DFT results

With DFT-r2SCAN, we obtain for TaTi₂ in No. 2 a ρλ figure of merit along the worst transport axis of 13.9 ×10⁻¹⁶ Ω m² and a charge-current spin polarization Pj of 9 %.
Calculations on Ga₂RhTi₃ in No. 123 with DFT-r2SCAN yield a ρλ figure of merit along the worst transport axis of 17.0 ×10⁻¹⁶ Ω m².
With DFT-r2SCAN, we obtain for Ga₅Cu₂Mg₅ in No. 12 a ρλ figure of merit along the worst transport axis of 14.7 ×10⁻¹⁶ Ω m².
With DFT-r2SCAN, we obtain for Al₅ZnTi₆ in No. 65 a ρλ figure of merit along the worst transport axis of 26.7 ×10⁻¹⁶ Ω m².